Calculated properties

We ran r2SCAN meta-GGA on a (301̄)-oriented surface of monoclinic ordered ZnSiSb₁.₉₃₇₅P₀.₀₆₂₅ in C2 (remark: may be polar) and found that its surface energy is 0.65 J/m2.
When the (121) surface of Mg3Ni2Al9 in Immm (no spin) is calculated with r²SCAN+rVV10 (remark: perhaps lowered by a distortion), the surface energy is 1.09 J/m2.
When a (101̄3)-oriented surface of trigonal La₃Al₄Si₆ in P3̄m1 is calculated with r2SCAN meta-GGA, the surface energy is 0.79 J/m2.
When a (110)-oriented surface of monoclinic K₂Mn₃F₈ in C2/m is calculated with r²SCAN+U, the surface energy is 0.39 J/m2.
We ran r²SCAN+rVV10 on a (103)-oriented surface of tetragonal Tl₉HoTe₆ in I4/m (remark: perhaps lowered by a distortion) and found that its surface energy is 0.36 J/m2.
When a (211)-oriented surface of rhodium(III) oxide(II) is calculated with r2SCAN meta-GGA, the surface energy is 1.96 J/m2.
When a (113)-oriented surface of tetragonal CaNi₂SiP in P4/nmm (nonmagnetic calculation) is calculated with r2SCAN meta-GGA, the surface energy is 1.41 J/m2.
We ran r2SCAN meta-GGA on the (0001) surface of hexagonal Y2O2S in P-3m1 and found that its surface energy is 1.07 J/m2.
When a (210)-oriented surface of cubic Sr₄SnAs₄ in P4̄3n is calculated with r²SCAN+rVV10 (remark: may be polar), the surface energy is 0.83 J/m2.
When a (021)-oriented surface of ZrSi2-type hafnium digermanide is calculated with r2SCAN meta-GGA, the surface energy is 1.04 J/m2.
When the (311) surface of Pd5Se8 in F-43m is calculated with r2SCAN meta-GGA, the surface energy is 0.47 J/m2.
We ran r2SCAN meta-GGA on the (100) surface of BaCa3Ti8F40 in Cm and found that its surface energy is 0.16 J/m2.